DFT results

Hf3 S1 Se9 Zr2 (space group P3m1, #156), neutral vacancy on the selenium sublattice (V_Se) (site 7 of 9), 45 atoms per supercell by r²SCAN+D3(BJ) (remark: doubtful) → total magnetization of the cell 0.009 Bohr magnetons, maximum site-projected spin moment 0.017 Bohr magnetons
TiSnS3Se, neutral S vacancy (site 4 of 6) in a sheet, 36-atom cell by DFT-PBEsol (remark: doubtful: the moment doesn't fit the electron count, so bands are partly filled on this k-mesh) → total magnetization of the cell 1.479 Bohr magnetons, maximum site-projected spin moment 0.311 Bohr magnetons
O6 Pb1 Sn1 Ti2 (space group Amm2, #38), manganese at the titanium position (Mn_Ti), site fraction 1/8 by DFT-PBEsol (remark: doubtful: it relaxed to a cell whose proportions differ from the given one's by over 8%) → total magnetization of the cell 3 Bohr magnetons, maximum site-projected spin moment 2.271 Bohr magnetons
As2 Cs3 Li3 (space group R-3m, #166), neutral vacancy on the cesium sublattice (V_Cs) (18-fold site), 32 atoms per supercell by MGGAC → total magnetization of the cell 0.995 Bohr magnetons, maximum site-projected spin moment 0.053 Bohr magnetons
Mg1 O2 Zn1 (space group P-4m2, #115), neutral vacancy on the magnesium sublattice (V_Mg), 32 atoms per supercell by r²SCAN+rVV10 → total magnetization of the cell 0.000 Bohr magnetons, maximum site-projected spin moment 0.457 Bohr magnetons
MgAl2O4 (space group Cmcm), C substituting for O (next to 3 Al), 6.25% C by r²SCAN+D3(BJ) → total magnetization of the cell 2 Bohr magnetons, maximum site-projected spin moment 1.049 Bohr magnetons
O9 Te4 (space group R-3, #148), hafnium at the tellurium position (Hf_Te) (6-fold site), site fraction 1/16 by TASK → total magnetization of the cell 2.025 Bohr magnetons, maximum site-projected spin moment 0.155 Bohr magnetons
Na2TiGeO5 (space group P4/nmm), Ga substituting for Ge, 1 in 4 by BEEF-vdW → total magnetization of the cell 0.992 Bohr magnetons, maximum site-projected spin moment 0.094 Bohr magnetons
Ba1 O3 Os1 (space group Pm-3m, #221), neutral vacancy on the barium sublattice (V_Ba), 35 atoms per supercell by DFT-HSE06 (remark: doubtful) → total magnetization of the cell 16 Bohr magnetons
Be1 Cs4 P2 (space group R-3m, #166), neutral vacancy on the cesium sublattice (V_Cs) (11-fold site), 28 atoms per supercell by mBEEF → total magnetization of the cell 1 Bohr magnetons, maximum site-projected spin moment 0.059 Bohr magnetons
MgMoN2 (space group P63/mmc), Ag substituting for Mo, 1 in 8 by r²SCAN+rVV10 → total magnetization of the cell 2.947 Bohr magnetons, maximum site-projected spin moment 0.388 Bohr magnetons
C3 Ca3 Cl2 (space group Cmcm, #63), scandium at the calcium position (Sc_Ca) (8-fold site), site fraction 1/12 by WC → total magnetization of the cell 1 Bohr magnetons, maximum site-projected spin moment 0.436 Bohr magnetons
hafnium trisulphide (space group P21/m, #11), silicon at the sulfur position (Si_S) (site 3 of 3), site fraction 1/24 by r²SCAN+D3(BJ) → total magnetization of the cell 2 Bohr magnetons, maximum site-projected spin moment 0.619 Bohr magnetons
Al1 B1 Ga2 P4 (space group P3m1, #156), neutral vacancy on the gallium sublattice (V_Ga) (site 1 of 2), 32 atoms per supercell by DFT-PBEsol (remark: doubtful) → total magnetization of the cell 0.999 Bohr magnetons
Al3 As4 Ga1 (space group I-42m, #121), cadmium at the aluminum position (Cd_Al) (site 1 of 2), site fraction 1/12 by BEEF-vdW (remark: doubtful) → total magnetization of the cell 0.252 Bohr magnetons, maximum site-projected spin moment 0.025 Bohr magnetons
Ba1 Gd1 O3 (space group R-3c, #167), neutral vacancy on the gadolinium sublattice (V_Gd), 30 atoms per supercell by HISS → total magnetization of the cell 26 Bohr magnetons, maximum site-projected spin moment 6.815 Bohr magnetons
Ac3 I1 O4 (space group P4/mmm, #123), tellurium at the iodine position (Te_I), site fraction 1/4 by DFT-PBEsol → total magnetization of the cell 0.997 Bohr magnetons, maximum site-projected spin moment 0.412 Bohr magnetons
silicon(IV) oxide (space group Cmc21, #36), fluorine at the oxygen position (F_O) (site 2 of 5), site fraction 1/16 by vdW-DF-C09 → total magnetization of the cell 1 Bohr magnetons, maximum site-projected spin moment 0.282 Bohr magnetons
strontium zincate (space group P3121, #152), nitrogen at the oxygen position (N_O), site fraction 1/18 by r²SCAN+D3(BJ)-ATM → total magnetization of the cell 1 Bohr magnetons, maximum site-projected spin moment 0.647 Bohr magnetons
NaCN4H3O (space group Pmma, #51), phosphorus at the carbon position (P_C), site fraction 1/4 by rev-vdW-DF2 → total magnetization of the cell 1 Bohr magnetons, maximum site-projected spin moment 0.193 Bohr magnetons
F1 H4 K5 (space group Immm, #71), oxygen at the fluorine position (O_F), site fraction 1/5 by DFT-PBEsol → total magnetization of the cell 0.994 Bohr magnetons, maximum site-projected spin moment 0.603 Bohr magnetons
O11 Sr1 Ta4 (space group P6322, #182), yttrium at the tantalum position (Y_Ta) (site 1 of 2), site fraction 1/8 by r²SCAN+D3(BJ) → total magnetization of the cell 2 Bohr magnetons, maximum site-projected spin moment 0.667 Bohr magnetons
Cd1 Mg1 Te2 (space group Pmm2, #25), bismuth at the tellurium position (Bi_Te) (site 6 of 6), 8.33% Bi substitution by PBE0 (remark: doubtful: differences from other cells or methods may come from unequal k-meshes, smearings or other settings) → total magnetization of the cell 0.998 Bohr magnetons, maximum site-projected spin moment 0.321 Bohr magnetons
Cu1 Mn1 Na1 Se2 (space group Cm, #8), neutral selenium self-interstitial (Se_i), 30 atoms per supercell by BLYP → total magnetization of the cell 0.000 Bohr magnetons, maximum site-projected spin moment 4.090 Bohr magnetons